{"formula": "gas-phase dissociation Mo(CO)5(SMe2)⁺ → Mo(CO)5⁺ + Me2S", "xc": "ωB97M-V//ωB97X-D3(BJ)", "remark": "not checked against measurements; far from the other functionals", "energy of dissociation at 0 K [eV]": 2.06}
{"formula": "the gas-phase dissociation Y(NMe2)2(OH)⁺ → Y(NMe2)(OH) + NMe2⁺ (rearranged)", "xc": "ωB97M-V//ωB97X-D3(BJ)", "remark": "not checked against measurements", "energy of dissociation at 0 K [eV]": 2.38}